Sc2CuLiS4 (I-42m, tetragonal) (using the LiCuSc2Se4 cell parameters) was studied in HSE12, where its calculated electronic band gap equals 3.23 eV. RhZnF6 (R-3, rhombohedral) was studied in GGA-PBEsol, where its calculated electronic band gap equals 0.00 eV. AlNaCs2Br3F3 (Fmm2, orthorhombic) was studied in r²SCAN+D3(BJ), where its directional harmonic mean hole mass ⟨1/mh*⟩⁻¹ equals 1.017 m₀ and its Γ-point frequency of the computational cell's topmost phonon branch equals 770.3 1/cm. Ru7Ti (Fmm2, orthorhombic) was studied in GGA-PBEsol, where its electrical resistivity at 300 K equals 24.8 μΩ cm.